Simulation summary

formula, symmetry, case, method, result
Li3AuSe2, R-3c, -, PBEsol+D3(BJ), me* 0.27 mₑ
ZrPtGa, P63/mmc, -, r²SCAN+SOC, volume per atom 17.2 Å^3/atom
KBiSn2O6, P4mm, -, DFT (PBEsol), calculated smallest valence-to-conduction band gap at the same k-point 1.671 eV
PbHg3ZnS5, R3m, -, MACE-MPA-0 (machine-learned potential), E_form -0.28 eV per atom
CuHg2InTe4, Cm, -, vdW-DF3-opt1, min. optical phonon freq. at Γ (imag. as negative) 15.65 cm^-1
CaFeO3, Pm-3m, on the lattice of BaFeO3, rVV10+U, total magnetic moment per atom 0.86 μB per atom
Co4Si, I4/m, -0.5% axial strain in the [001] direction, r2SCAN meta-GGA, lattice constant a 5.495 Å; c 3.578 Å; ρ 8.109 g/cm3; average nearest-neighbor distance ⟨dNN⟩ 2.438 Å; d_min(Co–first shell) 2.438 Å; longest Co–neighbour distance in the first coordination sphere 2.507 Å
InAlS2, C2/c, -, DFT (PBEsol), volume per atom 23.3 Å^3/atom